Computed values

Task: estimate the r2SCAN result for an added Cd atom in niobium(III) nitride [P6̄m2] (in a Nb site, the original Nb pushed off it) (remark: a structure wasn't relaxed in its final electronic state).
Answer: partial charge on cadmium from Bader analysis 0.34 e, local magnetic moment on Cd 0 Bohr magnetons, relaxation volume 29.8 Å3, minimum Cd-N distance 2.15 Å and minimum Cd-Nb distance 2.29 Å

Task: estimate the r2SCAN result for the Cd_Pd defect in dipalladium silicide [P6̄2m] (lowest-energy inequivalent site).
Answer: partial charge on cadmium from Bader analysis 0.54 e, local magnetic moment on Cd 0 Bohr magnetons, relaxation volume 5.6 Å3, minimum Cd-Pd distance 2.76 Å and minimum Cd-Si distance 2.77 Å